Cu3NiO(PO4)2 (P21/c) by r2SCAN+U -> shear modulus 59.3 GPa, Young's modulus (Y) 153 GPa, ν 0.29, calculated density 4.76 g/cm3, hydrostatic bulk modulus 123 GPa, elastic anisotropy (universal index) 0.21
MnV4S8 (P63/mmc) by r²SCAN -> ab-plane effective electron mass 1.5 m_e, electron effective mass me* along the c direction 0.84 m_e
K₆OSe₂ (P3̄m1, No. 164) by r2SCAN+rVV10 -> minimum K–O interatomic distance 2.55 Å, minimum K–Se interatomic distance 3.35 Å
MgScS2 (R-3m) by r²SCAN -> Vzz at the Mg nucleus 0.01 ×10²¹ V/m², Vzz at the Sc nucleus -0.39 ×10²¹ V/m², electric field gradient asymmetry η at the scandium nucleus 0.00, absolute value of the nuclear quadrupole coupling constant of scandium 2.08 MHz, frequency of the uppermost Sc NQR line 0.446 MHz, Vzz at the S nucleus 0.55 ×10²¹ V/m²
NbV₂Rh₃ (P4/mmm, No. 123) by r²SCAN -> real part of the dielectric function at 633 nm -0.51, absorptive part ε2 of the complex permittivity for 633 nm light 40
Ca2ScRh7As3 (I-4m2) by r²SCAN -> width of the hyperbolic region 0.00 eV, average interband ε₂ between 800 and 2500 nm 42
CuAu₃GaAl (P2₁/m, No. 11) by r²SCAN -> average volume of copper atoms by Bader partitioning 12.6 Å^3, average volume of gold atoms by Bader partitioning 21.5 Å^3, average volume of gallium atoms by Bader partitioning 13.4 Å^3, average volume of aluminum atoms by Bader partitioning 6.2 Å^3
Sr₄SnI₄ (C2/m, No. 12) by r2SCAN+rVV10 -> atomic volume 42.2 Å³ per atom
C₁₈H₁₂N₆ (P1̄, No. 2) by r2SCAN+rVV10 -> effective mass of electrons 6.30 m_e
ErPdGa (Pnma, No. 62) by r²SCAN -> intensity reflection coefficient at 450 nm 42 %, intensity reflection coefficient at 550 nm 54 %, intensity reflection coefficient at 633 nm 62 %, intensity reflection coefficient at 650 nm 62 %
Y3Se2 (P-3m1) by r2SCAN+rVV10 -> average Bader charge of Y 1.10 e, average Bader charge of Se -1.66 e
Cu₃ScTe₄ (P4̄3m, No. 215) by r2SCAN+rVV10 -> average Bader charge of Cu 0.09 e, average Bader charge of Sc 1.59 e, average Bader charge of Te -0.47 e
LuCuS₂ (Pnma, No. 62) by r²SCAN -> calculated smallest valence-to-conduction band separation at the same k-point 2.01 eV
pyrochlore Gd₂Mn₂O₇ by HSE -> calculated bandgap 2.41 eV
Cs3Tl2NpSe6 (C2/m) by r2SCAN+rVV10 -> atomic volume 32.9 Å³ per atom
RbCaScCl₆ (P3̄1c, No. 163) by r2SCAN+rVV10 -> calculated slope of the minimum direct gap vs. ln(V/V0) -0.62 eV, hydrostatic bulk modulus 13.1 GPa
NdBe₁₃ (Fm3̄c, No. 226) by r²SCAN -> N(EF) 0.18 per eV per atom
HfRh₂Zn (Fm3̄m, No. 225) by r²SCAN -> shear modulus 83.1 GPa, Young's modulus (Y) 219 GPa, ν 0.32, calculated density 12.4 g/cm3, hydrostatic bulk modulus 201 GPa, elastic anisotropy (universal index) 0.18
Sc6InGa (P4/mmm) by r²SCAN -> average Bader charge of Sc 0.80 e, average Bader charge of In -2.41 e, average Bader charge of Ga -2.39 e
Sc4CuAu2Zn (R-3m) by r²SCAN -> elastic stiffness C11 172 GPa, elastic stiffness C12 76.1 GPa, elastic stiffness C13 62.8 GPa, elastic stiffness C33 185 GPa, elastic stiffness C44 39.6 GPa, elastic stiffness C14 -14.0 GPa
BaIr₂Ge₂ (Fddd, No. 70) by r²SCAN -> average Bader charge of Ba 1.34 e, average Bader charge of Ir -0.92 e, average Bader charge of Ge 0.25 e
AgZn₂AlO₄ (I4̄2m, No. 121) by r2SCAN shifted to the HSE06 gap -> refractive index for 589 nm light polarised normal to the c axis 2.02, refractive index for 589 nm light polarised parallel to the c-axis 2.00
Ba₃Pd₃Sn (Cmcm, No. 63) by r²SCAN (remark: metallic, and in good metals electrons carry most of the heat) -> ratio of bulk to shear moduli (K/G) 3.04, longitudinal wave velocity 2.98 km/s, transverse acoustic velocity 1.43 km/s, average sound velocity 1.60 km/s, Debye characteristic temperature 155 K, minimum lattice thermal conductivity 0.34 W/(m·K)
C9H14N4O (P-1) by r2SCAN+rVV10 -> elastic stiffness C24 -3.0 GPa, elastic stiffness C25 0.4 GPa, elastic stiffness C26 -0.6 GPa, elastic stiffness C34 3.5 GPa, elastic stiffness C35 8.0 GPa, elastic stiffness C36 -3.9 GPa
Rb₄Sb₂S₅ (Cm, No. 8) by r2SCAN+rVV10 -> E(VB) − E(VB−1) 0.22 eV
CuScOS (P222₁, No. 17) by r2SCAN shifted to the HSE06 gap -> calculated offset of the absorption onset above the band gap 0.31 eV, threshold energy for direct absorption of 10 per micrometer 3.37 eV, optical absorption coefficient for vertical transitions at a wavelength of 589 nm 0.00 per μm, ideal solar conversion efficiency of a 0.5 micron thick PV cell without phonon-assisted absorption 5.6 %
AlIr₂O₆ (P321, No. 150), Mössbauer signal from 193Ir nuclei by r²SCAN -> average isomer shift relative to Ir metal -0.76 mm/s
MgPt₇As₂ (I4/mmm, No. 139) by r²SCAN -> volume-normalised absorption cross-section of a small spherical particle in water over 400–700 nm 14 μm²/μm³, volume-normalised absorption cross-section of a small spherical particle in water over 700–1350 nm 4.5 μm²/μm³
La4AgC (C2/c) by r²SCAN -> Drude plasma frequency 1.94 eV, rms electron group velocity at EF 2.02 ×10⁵ m/s, product of resistivity and mean free path 28.4 ×10⁻¹⁶ Ω m², min. plasma freq. 1.78 eV, Drude plasma energy (maximum over directions) 2.11 eV, ρλ product along the best axis 24.1 ×10⁻¹⁶ Ω m²
Fe₃TiSb₂(PO₄)₆ (P1, No. 1) by HSE -> maximum absolute site-projected moment within Fe spheres 4.01 μ_B, maximum absolute site-projected moment within O spheres 0.11 μ_B
NaVCl₂F₄ (C2/m, No. 12) by r²SCAN -> E_hull 31 meV atom⁻¹, E_coh 3.95 eV/atom, calculated density 2.21 g/cm3
ScZnGe (P6₃/mmc, No. 194) by r²SCAN -> elastic stiffness C11 194 GPa, elastic stiffness C12 69.5 GPa, elastic stiffness C13 54.0 GPa, elastic stiffness C33 104 GPa, elastic stiffness C44 68.2 GPa